- Co2(CO)8/purge/AlH3(N(CH3)3)/purge sequence for thermal CoAl ALD on Al/Co-terminated CoAl(110), doses: 10 Pa for 2 s then 100 Pa for 10 s, with 5 s purges: a mean-field microkinetic model on r²SCAN+rVV10//rev-vdW-DF2 (worse than guessing on published processes) (remark: this model missed its lab check; growth from the precursor alone may be false; the model has no sink for the precursor's carbon, so any that stays limits growth; the slab's lower magnetic state isn't used; unlimited, CVD-like growth from an endless supply of gas, with solid C favoured; the co-reactant alone keeps depositing its own metal) net Al gain per ALD cycle at a substrate temperature of 300 °C 17000 atoms/nm², net Co gain per ALD cycle at a substrate temperature of 300 °C 20000 atoms/nm²
- hydroxylated monoclinic HfO2(-111), with 2.3 terminal OH, 2.3 bridging OH and 2.3 H2O per nm², C atom (in C9H17N2Zr; bonded to H, 2 C and Zr; one of 5 alike) of the adsorbed product of the step O-H* + ZrCp(NMe2)3 → O-Zr(C5H5)(NMe2)2* + HNMe2, coverage 0.76 per nm²: r²SCAN on r²SCAN+rVV10 geometries (remark: the product may have lower forms) initial-state Bader charge of C (no core hole) -0.22 e, C Bader charge (core-hole state, incl. hole charge) -1.28 e, change in adsorbate Bader electron population from the ground state to the core-hole state (overestimates electron transfer) 0.10
- product adduct in the gas-phase ligand-exchange reaction of MoO(CH3)2Cl2 with Al(CH3)3 to give MoO(CH3)3Cl and Al(CH3)2Cl, S = 0: ωB97M-V//ωB97X-D3(BJ) (ωB97X-V for some structures) (remark: not checked against measurements) ΔH(298 K) relative to separated reactants -139.5 kJ mol⁻¹
- inward transport of nitrogen atoms at the (0001)-oriented titanium surface, 1.9 N/nm², most stable site at depth ≤ 2.15 Å → most stable site at 2.15–4.3 Å depth: RPBE + harmonic transition-state theory on rescaled rev-vdW-DF2 geometries and vibrations (remark: the same calculation in rev-vdW-DF2 missed its lab check; magnetic, but relaxed without spin) decadic logarithm of the 200 °C rate coefficient in s⁻¹ -5.2, decadic logarithm of the 300 °C rate coefficient in s⁻¹ -2.0, decadic logarithm of the 400 °C rate coefficient in s⁻¹ 0.3
- a-In–Ga–Zn–O with cation ratio In:Ga:Zn = 2:3:1, O atom (bonded to 2 In and 1 Ga; 2.87 Å from the defect) at an O vacancy (charge +2; the missing O was bonded to 1 In, 2 Ga and 1 Zn; nearest metals Zn at 2.2 Å, Ga at 2.3 Å, Ga at 2.3 Å, In at 2.5 Å and Ga at 3.3 Å): HSE06 on r²SCAN geometries (remark: such values missed their lab check; a learned potential made the glass; includes a lasting rearrangement of the glass) ¹⁷O quadrupolar coupling constant C_Q 4.76 MHz
- InSb (F-43m) with Si replacing 6.25% of the In atoms (9.0×10²⁰ cm⁻³), ordered doping with neutral centers, lattice parameters constrained to undoped r2SCAN+rVV10 values, excluding spin-orbit coupling: LAK on r²SCAN geometries (remark: not checked against measurements) rigid-band E_F − E_CBM of the pure host at equal electron concentration 0.999 eV, Fermi-level DOS of the undoped crystal in the rigid-band approximation (RBA) at the same electron density n 4.1e+21 per eV per cm³
- one Sr atom on free-standing monolayer 1H-MoTe2 with two Te vacancies, one in each face and as close as they can be: RPBE on r²SCAN+rVV10 geometries (remark: the same calculation in r2SCAN+rVV10 missed its lab check) E_b at the lowest-energy site, relative to the free atom (positive = bound) 2.60 eV, penetration transition-state energy vs. free atom -0.64 eV, energy at the most stable site relative to an adatom on the pristine sheet -2.18 eV, transition-state energy for passing through the sheet, relative to an adatom on the pristine sheet -0.22 eV
- gas-phase reaction [GaH2(NMe2)]2 → 2 GaH2(NMe2): a collision-limit estimate on PBE0-D3(BJ) (remark: not checked against measurements) log10(k∞,max/s⁻¹) at 200 °C -0.5
- first intermediate in the aqueous cleavage of the Si-O bond of Si-OH at a bridgehead of the cage Si(OSiH2O)3SiH (a cluster model of SiO2) by water, 3 further explicit waters, in pure water, associative path; at this point: adduct: B3LYP-D4/C-PCM r(Si–O_leaving) 1.670 Å
- BN in F-43m, K on B's site: r²SCAN with HSE06 band edges upper limit of the stable charge-state range 2 e, lowest charge state that is stable -2 e
- aqueous ligand substitution [NbO(C2O4)(OH)(H2O)2] + C2H2O4 → [NbO(C2HO4)(C2O4)(H2O)2] + H2O, ligand, in any protonation state: oxalate: ωB97M-V/SMD//B3LYP-D4 with 12 explicit outer waters (remark: not checked against measurements, and ωB97M-V/SMD's mean absolute error on binding constants is 2.5 log units) decadic logarithm of K_eq at 25 °C 0.1, Δ_rG° at 25 °C -0.6 kJ mol⁻¹
- cleavage by aqueous HF of the Sn–N bond in a SnF3-NHSn(OH)3 cluster modeling the oxidized surface of tin nitride, pathway with the entering group first bound to the metal, at 1 M etchant with 3 more explicit waters: ωB97M-V/SMD//B3LYP-D4 (remark: this method missed its lab check; no saddle was found, so a constrained structure stands in for it; includes the metal's uptake of water; the metal may hold too few waters; forms with a further bridge, which can be much lower, were left out) Gibbs free energy change ΔG on going from the separated reactants to the second TS (Sn–N scission) at 25 °C -98.4 kJ mol⁻¹
- clean α-Al2O3(0001) slab, F atom (bonded to Al of the surface) of intact adsorbed SF4, surface concentration Γ = 0.73 nm⁻²: HSE06 ΔSCF on r²SCAN+rVV10 geometries (remark: not checked against measurements; partly dissociated, with a bond stretched by over 18%; at best metastable, as a reacted form is lower; less sure, as electrons probably drifted into a level that the hole pulls down) F 1s CLS (ref. F bonded to S in SF4 gas, heavy-neighbour distance 1.66 Å) -1.95 eV
- monoclinic YAl3N4 in Cm, substitutional vanadium impurity at the yttrium site, alloy with an ordered atomic arrangement: HSE06 V–N nearest-neighbour bond length for charge +2 1.77 Å, displacement of V from the lattice site in charge state +2 0.04 Å, V–N nearest-neighbour bond length for charge +1 1.84 Å, displacement of V from the lattice site in charge state +1 0.02 Å, V–N nearest-neighbour bond length for charge 0 1.93 Å, displacement of V from the lattice site in charge state 0 0.02 Å
- trigonal Ni2Al3 in P-3m1, substitutional titanium impurity at the nickel site: r2SCAN net Bader charge of titanium 0.85 e, Ti site moment, m(Ti) 0 Bohr magnetons, Ω_rel 13.3 Å^3, nearest Ti–Al separation 2.50 Å, nearest Ti–Ni separation 2.60 Å
- Ga7AlAs8 in F-43m, interstitial Mo, an ordered alloy, with the pure elements as reservoirs: rev-vdW-DF2 with HSE06 band edges (remark: a lower state may be missing; not checked against measurements) defect formation enthalpy with the Fermi energy at midgap 3.51 eV, q minimizing the formation energy E_f(q) at E_F = E_g/2 above the VBM 0.00 e
- β-Si3N4(0001) with NH2 and NH coverages of 6.0 and 6.0 nm⁻², etch step (*N)2(*NH)GeF + HCl(g) → (*N)2GeClF···*NH2 (HCl adding across the Ge-N back bond (to *NH); Ge in place of the reacting Si atom), 1.50 nm² surface cell: transition-state theory on HSE06-D3(BJ)//r²SCAN+rVV10 with a CCSD(T) cluster correction (remark: r2SCAN+rVV10 missed its lab check on barriers; a higher saddle may lie on the way; a proton is already shared or passed in the adsorbed state) log₁₀[k(25 °C)/s⁻¹] for reaction from the adsorbed complex -8.1, log₁₀[k(250 °C)/s⁻¹] for reaction from the adsorbed complex 1.0, log₁₀[k(600 °C)/s⁻¹] for reaction from the adsorbed complex 5.9
- aqueous In-N scission with F⁻ as the etching species (In(OH)F(H2O)-NHIn(OH)2(H2O) cluster for InN), pathway with the entering group first bound to the metal, at 1 M etchant with 3 more explicit waters: ωB97M-V/C-PCM//B3LYP-D4 (remark: this method missed its lab check; the change with temperature is unreliable; the metal has fewer neighbors than in many solids, so may react far more easily than its film; the metal may hold too few waters; ωB97M-V's barriers on metals are below measured ones; forms with a further bridge, which can be much lower, were left out) log10 of the pseudo-first-order Eyring rate constant per bond in s⁻¹ at 80 °C and 1 mol/L etchant 1.4
- precursor complex in the gas-phase ligand metathesis of WBr5 with Al(CH3)3 giving W(CH3)Br4 and Al(CH3)2Br, multiplicity = 2: PBE0-D3(BJ)//ωB97X-D3(BJ) (remark: not checked against measurements; strong spin-orbit coupling is left out) ΔH(298 K) relative to separated reactants -36.9 kJ mol⁻¹
- polar o-Hf0.5Zr0.5O2 with 12.5% of the cations replaced by Eu and 3.12% of the O sites left vacant as compensation, at zero stress, single quasirandom Hf14Zr14Eu4O62 supercell without domain walls, tensor axes: 1 long axis, 3 along P (P = 0 in fluorite): LDA (remark: not checked against measurements) elastic stiffness coefficient c11 (Voigt notation) 349 GPa, elastic stiffness coefficient c22 (Voigt notation) 383 GPa, elastic stiffness coefficient c33 (Voigt notation) 384 GPa, elastic stiffness coefficient c23 (Voigt notation) 141 GPa, elastic stiffness coefficient c13 (Voigt notation) 133 GPa, elastic stiffness coefficient c12 (Voigt notation) 158 GPa
- α-cristobalite SiO2(101) surface with 4.9 single silanol groups per nm², band of the rock of CH3 bonded to Si (the 3rd highest in wavenumber of 3 such; one mode per cell) at the reacting site before the step O-SiMe3* + Al2Me6 → O-Al2Me5* + SiMe4 (earlier: SiMe3(NMe2) binds at O-H and loses NMe2 as HNMe2), cell area 1.6 nm²: r²SCAN+rVV10 (remark: not checked against measurements) out-of-plane IR intensity per cell 0.0 km/mol
- ZnO, substitutional technetium impurity at the zinc site, charge +3, spin 1, about C3v symmetry, nucleus: O with 1 Tc at 1.98 Å and 3 Zn at 2.09 Å, 1.98 Å from the atom with the most spin: HSE06 p-orbital spin population in the atom's PAW sphere 0.073 electrons
- the reaction SiH3CH3* → SiH2CH3* + H* on Co/Si-terminated CoSi(100) precovered with 1.9 (Cp) per nm², 1.56 nm² cell: r²SCAN+rVV10//rev-vdW-DF2 (remark: the same calculation in rev-vdW-DF2 missed its lab check on clean surfaces' barriers; it may split as it lands; the slab's lower magnetic state isn't used) activation energy from the adsorbed reactant 0.15 eV
- amorphous ternary oxide containing gallium and zinc in a mole ratio of 2 to 1, O atom (of a hydroxyl; neighbours Ga at 1.94 Å (which has 3 O), Zn at 2.10 Å (4 O), Zn at 2.12 Å (4 O); H at 0.971 Å; 0.97 Å from the defect) at interstitial H (charge -1; as a hydroxyl; nearest metals Ga at 2.4 Å, Zn at 2.5 Å, Ga at 2.7 Å, Zn at 2.8 Å and Ga at 2.9 Å): r2SCAN (remark: not checked against measurements; a learned potential made the glass; metals trap two of the electrons; includes a lasting rearrangement of the glass; without the cell's charged background, about 0.2 eV higher per unit of positive charge; with the core hole its sign may differ) O 1s binding energy shift in the initial-state approximation, relative to the O mean in the pristine film 0.78 eV, initial-state contribution to the O 1s binding energy shift, referenced to the same atom with no defect present 1.66 eV